According to HSE06, a Hf atom (bonded to 1 H at 1.90 Å and 6 O at 1.98 to 2.50 Å; bonded to the added H; 3.5 Å into the amorphous HfO2 from the interface) at interstitial H (charge -1; 2.9 Å into the amorphous HfO2 from the interface) in a stack of amorphous SiO2 with an amorphous HfO2 overlayer (remark: one small model of the interface; includes a wider rearrangement of the stack) has a ground-state IAO charge of Hf of 1.45 e. According to HSE06, a Hf atom (bonded to 6 O at 2.00 to 2.33 Å; 2.2 Å from the defect's centre; at the interface) at an O vacancy (charge +2; 0.1 Å into the amorphous HfO2 from the interface) in a stack of amorphous HfO2 on amorphous In3GaZn2O8 (remark: one small model of the interface; includes a wider rearrangement of the stack; atoms move off their sites) has a ground-state IAO charge of Hf of 1.58 e. According to HSE06, a Hf atom (bonded to 7 O at 1.96 to 2.40 Å; 0.3 Å into the amorphous SiO2 from the SiO2/HfO2 interface nearest the channel's lower face) in a stack of HfO2 with an interfacial layer of SiO2 on Si0.5Ge0.5(001) strained to match silicon (remark: one small model of the interface; the alloy is an ordered stand-in) has a ground-state IAO charge of Hf of 1.61 e. At the HSE06 on HSE06+D3(BJ) geometries level, a Hf atom (bonded to 6 O at 1.97 to 2.29 Å; 3.3 Å from the defect's centre; 3.2 Å into the amorphous HfO2 from the interface) at an O vacancy with added F (charge +1; 0.5 Å into the amorphous HfO2 from the interface) in a stack of monolayer WSe2 capped with amorphous HfO2 (remark: one small model of the interface; includes a wider rearrangement of the stack; atoms move off their sites) shows a ground-state IAO charge of Hf of 1.52 e.